With r2SCAN, we obtain for monoclinic Zr2Au6In [C2/m] a magnitude of C_Q(In) of 29.4 MHz and a max. NQR freq. (In) of 4.71 MHz.
With r2SCAN+rVV10, we obtain for Mn2AsTe2 [R-3m] a magnitude of C_Q(As) of 20.5 MHz, a max. NQR freq. (As) of 10.3 MHz, a principal component of the electric field gradient at the tellurium site of -5.87 ×10²¹ V/m² and an EFG asymmetry parameter η at the Te site of 0.00.
With r2SCAN, we obtain for cubic Ba2InOsO6 [Fm-3m] a magnitude of C_Q(In) of 0.220 MHz, a max. NQR freq. (In) of 0.037 MHz, a principal component of the electric field gradient at the oxygen site of 9.43 ×10²¹ V/m², an EFG asymmetry parameter η at the O site of 0.01, a magnitude of C_Q(O) of 5.84 MHz and a max. NQR freq. (O) of 1.75 MHz.
With r2SCAN+rVV10, we obtain for trigonal Tl2SnAs2O6 [P-3m1] a magnitude of C_Q(As) of 177 MHz, a max. NQR freq. (As) of 88.4 MHz, a principal component of the electric field gradient at the oxygen site of 8.81 ×10²¹ V/m², an EFG asymmetry parameter η at the O site of 0.72, a magnitude of C_Q(O) of 5.45 MHz and a max. NQR freq. (O) of 1.51 MHz.